Simulation summary

| crystal | space group | system | theory | E_vac − EF [eV] |
|---|---|---|---|---|
| La2PdAl2 | C2/m | (110) surface, 8.4 Å film | HSE06 hybrid DFT | 3.27 |